Simulation summary

compound	symmetry	theory	remark	result
BaNi₂F₆	No. 162	HSE	-	HSE06 maximum zone-center phonon frequency without the non-analytical term correction 452 cm^-1; band strength A of the most intense infrared absorption with the HSE06 hybrid functional 1052 km/mol per formula unit; ΣI_IR/V (all modes, HSE06) 13.44 km/mol per Å³; HSE06 intensity of the strongest IR band as a share of the total IR intensity 57 %; position of the strongest IR peak (HSE06) 341 cm^-1
BaZn(CO₃)F₂	No. 176	HSE	-	HSE06 maximum zone-center phonon frequency without the non-analytical term correction 1500 cm^-1; HSE06 Raman efficiency of the most intense line above 50 cm⁻¹ 54.8 10⁻⁹ per cm and steradian; total Raman scattering efficiency above 50 cm⁻¹ (HSE06, LO modes excluded) 129.3 10⁻⁹ per cm and steradian; strongest-peak-to-total Raman area ratio A_peak/A_total (HSE06) 42 %; frequency of the highest-intensity Raman-active mode at the HSE06 level 162 cm^-1
Mg₆GeSe₂S₆	No. 225	HSE	-	HSE06 maximum zone-center phonon frequency without the non-analytical term correction 387 cm^-1; band strength A of the most intense infrared absorption with the HSE06 hybrid functional 5219 km/mol per formula unit; ΣI_IR/V (all modes, HSE06) 25.90 km/mol per Å³; HSE06 intensity of the strongest IR band as a share of the total IR intensity 69 %; position of the strongest IR peak (HSE06) 214 cm^-1
Ag₂CuTaS₄	No. 31	HSE	-	HSE06 maximum zone-center phonon frequency without the non-analytical term correction 433 cm^-1; band strength A of the most intense infrared absorption with the HSE06 hybrid functional 687 km/mol per formula unit; ΣI_IR/V (all modes, HSE06) 11.64 km/mol per Å³; HSE06 intensity of the strongest IR band as a share of the total IR intensity 33 %
Ba₃Ir₂O₉	No. 194	HSE	-	HSE06 maximum zone-center phonon frequency without the non-analytical term correction 810 cm^-1
Zn2In2RhVO9	Cm	HSE	-	HSE06 maximum zone-center phonon frequency without the non-analytical term correction 887 cm^-1; HSE06 Raman efficiency of the most intense line above 50 cm⁻¹ 171.9 10⁻⁹ per cm and steradian; total Raman scattering efficiency above 50 cm⁻¹ (HSE06, LO modes excluded) 886.6 10⁻⁹ per cm and steradian; strongest-peak-to-total Raman area ratio A_peak/A_total (HSE06) 19 %; frequency of the highest-intensity Raman-active mode at the HSE06 level 887 cm^-1
SbN	No. 186	HSE06+D3	relaxed again to a c axis 9% shorter than its try's	HSE06 maximum zone-center phonon frequency without the non-analytical term correction 547 cm^-1
CuBe₄O₅	No. 131	HSE	-	HSE06 maximum zone-center phonon frequency without the non-analytical term correction 1073 cm^-1
Ba3CeRuO6	R-3c	HSE	-	HSE06 maximum zone-center phonon frequency without the non-analytical term correction 555 cm^-1; band strength A of the most intense infrared absorption with the HSE06 hybrid functional 2007 km/mol per formula unit; ΣI_IR/V (all modes, HSE06) 43.37 km/mol per Å³; HSE06 intensity of the strongest IR band as a share of the total IR intensity 26 %; position of the strongest IR peak (HSE06) 344 cm^-1
YScO₃	No. 148	HSE06+D3	-	HSE06 maximum zone-center phonon frequency without the non-analytical term correction 644 cm^-1; HSE06 intensity of the strongest IR band as a share of the total IR intensity 32 %; band strength A of the most intense infrared absorption with the HSE06 hybrid functional 1621 km/mol per formula unit; ΣI_IR/V (all modes, HSE06) 79.03 km/mol per Å³
AgNO₃	No. 19	HSE06+D3	-	HSE06 maximum zone-center phonon frequency without the non-analytical term correction 1502 cm^-1; HSE06 intensity of the strongest IR band as a share of the total IR intensity 48 %; band strength A of the most intense infrared absorption with the HSE06 hybrid functional 1104 km/mol per formula unit; ΣI_IR/V (all modes, HSE06) 34.38 km/mol per Å³; position of the strongest IR peak (HSE06) 1424 cm^-1
Rb₂KBi₂ScS₆	No. 164	HSE	-	HSE06 maximum zone-center phonon frequency without the non-analytical term correction 329 cm^-1; band strength A of the most intense infrared absorption with the HSE06 hybrid functional 2852 km/mol per formula unit; ΣI_IR/V (all modes, HSE06) 20.35 km/mol per Å³; HSE06 intensity of the strongest IR band as a share of the total IR intensity 44 %; position of the strongest IR peak (HSE06) 127 cm^-1